Computed values

Within optB88-vdW, a 2D form of monoclinic S₄VW (No. 12) (4 monolayers) is found to have a density of states within about 0.2 eV of the Fermi energy of 0.497 states/eV per atom.
The (10-10) surface of CoCu (P63/mmc) (8.6 Å film) was studied in DFT-PBE, where its net spin moment equals 0.86 μB/atom.
a (112̄0)-oriented hexagonal C₂GaV surface (No. 186) (8.3 Å thick film) was studied in PW91, where its conduction band minimum below the vacuum level equals 4.13 eV.
A tantalum-on-zirconium substitution (TaZr) in tetragonal O₄SiZr (No. 119) (1 in every 5, with -3.6% equibiaxial strain parallel to (001) in the ordered crystal's frame) was studied in vdW-DF-C09, where its total spin magnetic moment of the cell equals 1 μB and its highest spin magnetic moment among all atomic sites equals 0.421 μB.
Within PBE0@PBE, the neutral oxygen vacancy (VO) (site 2 of 6) in orthorhombic Hf₂MoO₈Zr (No. 38) (supercell of 24 atoms) is found to have a theoretical energy of the lowest unoccupied state relative to the highest occupied state of 2.848 eV, a total spin magnetic moment of the cell of 4 μB and a highest spin magnetic moment among all atomic sites of 1.631 μB.
In4AlGa3O12 (R3) was studied in DFT-HSE06, where its theoretical E_g equals 3.35 eV.
Within MEAM (force field), orthorhombic CoFe₂Ni (No. 51) (remark: doubtful: it relaxed to a cell whose proportions differ from the given one's by over 8%) is found to have a bulk elastic modulus of 211 GPa.
Within DFT-PBEsol, a nitrogen-on-sulfur substitution (NS) (site 1 of 4) in monoclinic Cd₅S₄Se (No. 8) (substituted fraction x = 1/12) (remark: doubtful) is found to have a total spin magnetic moment of the cell of 0.317 μB and a highest spin magnetic moment among all atomic sites of 0.062 μB.
Within DFT-PBEsol, a (112̄0)-oriented rhombohedral AlGaSb₂ surface (No. 160) (8.7 Å thick film) is found to have a VBM depth below vacuum of 4.71 eV.
P substituting for S (next to 6 Sn) in Pb2Sn2S3Se (R3m) (1 in 12) was studied in DFT-PBE, where its substitution energy equals 1.17 eV.
Within MACE-MPA-0 (machine-learned potential), monoclinic AlGaNbSb₂Sc (No. 8) is found to have a bulk elastic modulus of 88 GPa.
Within revTPSS, rhombohedral La₆LuO₁₂Y (No. 148) (remark: doubtful) is found to have a harmonic average of the effective mass of holes over crystal directions of 2.250 m_e.
Within DFT-HSE06, a sheet of Bi2Sb2Te3Se3 (remark: doubtful: it includes the strain energy of another functional's geometry) is found to have a ΔE_mix vs. isostructural 2D BiSbTe₃ and 2D BiSbSe₃ of 17.07 meV per atom.
Within DFT-PBE, a (101̄0) surface slab of Hf (thickness ≈ 11 Å) is found to have an a-axis length of 3.201 Å, a unit cell dimension b of 5.054 Å, an average nearest-neighbor distance ⟨d_NN⟩ of 3.102 Å and a thickness excluding van der Waals radii of 9.077 Å.
Within DFT-HSE06, a selenium-on-bromine substitution (SeBr) in vacancy-ordered double perovskite Br₆Cs₂Sn (No. 225) (doped with 16.7% selenium) is found to have a theoretical widest band gap in the vicinity of the Fermi level of 1.923 eV, a theoretical energy of the lowest unoccupied state relative to the highest occupied state of 0.000 eV, a total spin magnetic moment of the cell of 1 μB and a highest spin magnetic moment among all atomic sites of 0.541 μB.
Neutral lithium at an interstitial site (Liᵢ) in zinc-blende NSc (32-atom supercell, N-rich conditions) was studied in PET-OMat-S (machine-learned potential), where its defect formation enthalpy ΔH_f equals -0.58 eV.